YSc2In2N5 (C2/c) by DFT-r2SCAN -> atomic volume 12.6 Å3/atom